{"formula": "a-InGaZnO4 (low density, 5.24 g/cc)", "case": "In atom (neighbours O at 2.07, 2.08, 2.09, 2.24 and 2.25 Å; nearest metal Zn at 3.13 Å; 4.28 Å from the defect) at an O vacancy holding one H (charge 0; as H on metal; the missing O was bonded to 2 In and 2 Zn; nearest metals In at 2.0 Å, Zn at 2.2 Å, Zn at 2.2 Å, In at 2.2 Å and Ga at 2.7 Å)", "xc": "HSE06 on r2SCAN geometries", "remark": "a learned potential made the glass; it may ionize in a larger cell; this form is never the stable one in HSE06", "net s spin on the atom (in its PAW sphere) [electrons]": 0.005, "net p spin on the atom (in its PAW sphere) [electrons]": 0.004, "net d spin on the atom (in its PAW sphere) [electrons]": 0.001}